First-principles data

Si-terminated tetragonal WSi2(112) with Ge substituted for one first-layer Si atom was studied in rev-vdW-DF2, where its z(Ge) − z(top atoms of clean surface) equals 0.32 Å, its off-site displacement of Ge equals 0.33 Å, its Ge–Si nearest-neighbour distance equals 2.69 Å, its Ge–W nearest-neighbour distance equals 2.70 Å, its Ge Bader charge equals 0.05 e and its greatest distance moved by a host atom equals 0.11 Å.